compound & symmetry & method & remark & magnetic moment per atom [Bohr magnetons per atom] \\
\hline
Sc2SbS & Pnma & DFT (r2SCAN) & - & 0.00 \\
TbCu16Au4In3 & P-43m & DFT (r2SCAN) & 4f moments left out & 0.00 \\
Mg4NiRh & P6222 & r2SCAN+rVV10 & - & 0.00 \\
ZrTi2Ge & P42/n & r2SCAN+rVV10 & - & 0.00 \\
ordered Sr0.5Ca0.5I2 & P2/m & r2SCAN+rVV10 & - & 0.00 \\
Mg4Hg11MoSe16 & Fmm2 & r2SCAN+rVV10 & - & 0.00 \\
Hg4In5Se & R-3m & r2SCAN+rVV10 & - & 0.00 \\
magnesium metaborate & P21/c & DFT (r2SCAN) & - & 0.00 \\
lithium rubidium molybdate & Cc & r2SCAN+rVV10 & - & 0.00 \\
ScNb3(PO4)6 & R3 & r2SCAN+rVV10 & - & 0.00 \\
calcite-type FeBO3 & R-3c & hybrid DFT (HSE06) & - & 0.00 \\
anti-Ruddlesden-Popper Ba4Bi2O & - & DFT (r2SCAN) & - & 0.00 \\